Calculated properties

DFT (r2SCAN) gives a neutral C interstitial in CuMn2Ge2 (space group Pmma) (30-atom cell) a largest host-atom relaxation distance of 0.452 Å. DFT (r2SCAN) gives Pb substituting for Mg in CaMgP (space group I4/mmm) (1 in 10) a substitution energy of 1.4 eV. DFT (PBEsol) predicts that Mg5Ta4 (space group No. 139) has an average volume per atom of 19 Å3/atom. DFT (r2SCAN) predicts that Si3CGe2 (11-20) (space group No. 156) (5.5 Å thick film) has a γ_surf of 0.9 J m⁻². hybrid DFT (HSE06) gives In_Pd in BaPdNiGa (space group No. 160) (1 in every 8 substituted) an electronic density of states near the Fermi level (within about 0.4 eV) of 0.437 states/eV per atom. HISS predicts that Pt_Ir in MgIrZn2 (space group No. 139) (1 in every 9 substituted) has an electronic density of states near the Fermi level (within about 0.4 eV) of 0.261 states/eV per atom. vdW-DF2 gives TaRuSi (space group No. 11) (remark: doubtful: it includes the strain energy of another functional's geometry) a formation energy of -0.3 eV atom⁻¹. DFT (PBEsol) gives Pb_Ag in Ti2Ag (space group No. 139) (1 in every 9 substituted) an electronic density of states near the Fermi level (within about 0.4 eV) of 0.854 states/eV per atom.